Simulation summary

HfZrSi₂ (Amm2); r2SCAN; C44 90.8 GPa; C55 83.1 GPa; C66 159 GPa
Cu₂C₃N₃H₃I₂ (Cmc2₁); r2SCAN; C11 33.2 GPa; C12 10.6 GPa; C13 5.3 GPa; C22 30.3 GPa; C23 12.6 GPa; C33 30.5 GPa
KSn₂(AsO₄)₃ (R-3c); r2SCAN; C11 133 GPa; C12 81.2 GPa; C13 81.2 GPa; C33 150 GPa; C44 53.0 GPa; C14 -18.2 GPa
PdGa₂Br₈ (C2/m); r2SCAN+rVV10; C11 27.6 GPa; C12 5.4 GPa; C13 12.0 GPa; C22 12.6 GPa; C23 6.4 GPa; C33 20.3 GPa
CaAg₃In₂ (C2/m); r2SCAN; C11 90.9 GPa; C12 50.3 GPa; C13 57.3 GPa; C22 105 GPa; C23 37.3 GPa; C33 95.1 GPa
La₄In₃Sn (Pmm2); r2SCAN; C11 88.7 GPa; C12 39.5 GPa; C13 26.8 GPa; C22 74.8 GPa; C23 34.7 GPa; C33 94.9 GPa
Ba₃Lu₂Zn₅O₁₁ (F-43m); r2SCAN; C11 157 GPa; C12 85.1 GPa; C44 55.4 GPa
Ge₂V₂O₇ (C2/c); r2SCAN+U; C11 91.0 GPa; C12 77.1 GPa; C13 78.5 GPa; C22 207 GPa; C23 121 GPa; C33 200 GPa